Simulation summary

formula & system & method & remark & result \\
\hline
free pair of neutral cadmium and tantalum atoms & lowest state found, impact parameter b = 0, vs. E$_{cm}$ & scalar-relativistic r²SCAN & not checked against measurements; lacks spin-orbit coupling, which matters here & r$_{min}$ at 1 eV 2.252 Å; r$_{min}$ at 3 eV 2.057 Å; r$_{min}$ at 10 eV 1.781 Å; r$_{min}$ at 30 eV 1.506 Å; r$_{min}$ at 100 eV 1.214 Å \\
free pair of neutral argon and lutetium atoms & lowest state found, impact parameter b = 0, vs. E$_{cm}$ & scalar-relativistic r²SCAN & not checked against measurements & r$_{min}$ at 1000 eV 0.589 Å; r$_{min}$ at 3000 eV 0.4189 Å \\
free pair of neutral aluminum and osmium atoms & lowest state found, impact parameter b = 0, vs. E$_{cm}$ & scalar-relativistic r²SCAN & not checked against measurements & r$_{min}$ at 300 eV 0.788 Å; r$_{min}$ at 1000 eV 0.557 Å; r$_{min}$ at 3000 eV 0.3881 Å \\
free pair of neutral lead and bismuth atoms & lowest state found, impact parameter b = 0, vs. E$_{cm}$ & scalar-relativistic r²SCAN & not checked against measurements & r$_{min}$ at 300 eV 1.093 Å; r$_{min}$ at 1000 eV 0.830 Å; r$_{min}$ at 3000 eV 0.617 Å \\
free pair of neutral scandium and antimony atoms & lowest state found, impact parameter b = 0, vs. E$_{cm}$ & scalar-relativistic ωB97M-V & not checked against measurements & r$_{min}$ at 1000 eV 0.607 Å; r$_{min}$ at 3000 eV 0.4178 Å \\
free pair of neutral indium and iridium atoms & lowest state found, impact parameter b = 0, vs. E$_{cm}$ & scalar-relativistic LDA & not checked against measurements; lacks spin-orbit coupling, which matters here & r$_{min}$ at 1 eV 1.901 Å; r$_{min}$ at 3 eV 1.840 Å; r$_{min}$ at 10 eV 1.694 Å; r$_{min}$ at 30 eV 1.492 Å; r$_{min}$ at 100 eV 1.235 Å \\
free pair of neutral hydrogen and argon atoms & lowest state found, impact parameter b = 0, vs. E$_{cm}$ & scalar-relativistic MP2 & not checked against measurements & r$_{min}$ at 1000 eV 0.1261 Å; r$_{min}$ at 3000 eV 0.0591 Å \\
free pair of neutral silicon and ruthenium atoms & lowest state found, impact parameter b = 0, vs. E$_{cm}$ & scalar-relativistic Hartree-Fock & not checked against measurements & r$_{min}$ at 1 eV 1.839 Å; r$_{min}$ at 3 eV 1.710 Å; r$_{min}$ at 10 eV 1.489 Å; r$_{min}$ at 30 eV 1.266 Å; r$_{min}$ at 100 eV 1.005 Å; r$_{min}$ at 300 eV 0.765 Å \\
free pair of neutral sodium and titanium atoms & lowest state found, impact parameter b = 0, vs. E$_{cm}$ & scalar-relativistic LDA & not checked against measurements & r$_{min}$ at 1 eV 1.896 Å; r$_{min}$ at 3 eV 1.677 Å; r$_{min}$ at 10 eV 1.401 Å; r$_{min}$ at 30 eV 1.150 Å; r$_{min}$ at 100 eV 0.852 Å; r$_{min}$ at 300 eV 0.604 Å \\
free pair of neutral potassium and yttrium atoms & lowest state found, impact parameter b = 0, vs. E$_{cm}$ & scalar-relativistic r²SCAN & not checked against measurements & r$_{min}$ at 1 eV 2.404 Å; r$_{min}$ at 3 eV 2.099 Å; r$_{min}$ at 10 eV 1.748 Å; r$_{min}$ at 30 eV 1.423 Å; r$_{min}$ at 100 eV 1.085 Å; r$_{min}$ at 300 eV 0.815 Å \\
free pair of neutral nitrogen and cadmium atoms & lowest state found, impact parameter b = 0, vs. E$_{cm}$ & scalar-relativistic MP2 & not checked against measurements & r$_{min}$ at 1 eV 1.892 Å; r$_{min}$ at 3 eV 1.599 Å; r$_{min}$ at 10 eV 1.358 Å; r$_{min}$ at 30 eV 1.118 Å; r$_{min}$ at 100 eV 0.856 Å; r$_{min}$ at 300 eV 0.645 Å \\
an isolated pair of neutral P and V atoms & lowest electronic state found, head-on collision, by centre-of-mass energy & scalar-relativistic Hartree-Fock & not checked against measurements & r$_{min}$ at 1 eV 1.955 Å; r$_{min}$ at 3 eV 1.773 Å; r$_{min}$ at 10 eV 1.490 Å; r$_{min}$ at 30 eV 1.203 Å; r$_{min}$ at 100 eV 0.926 Å; r$_{min}$ at 300 eV 0.692 Å \\